First-principles data

At the r²SCAN+rVV10 level, RhV2Te6 (C2/m) shows a formation enthalpy of -0.4 eV atom⁻¹.
At the DFT (r2SCAN) level, Mg2Ni2Ge3 (C2/m) shows an unscreened Drude plasma energy of 5.51 eV, a smallest principal Drude plasma energy ħω_p of 5.38 eV, a lowest volume plasmon energy E_p of 16.56 eV, a Q_LSP (−ε′/ε″) at 633 nm of 0.11, an α_s (opaque sample) of 39 % and a fraction of daylight transmitted by a 10-nm-thick film of 24 %.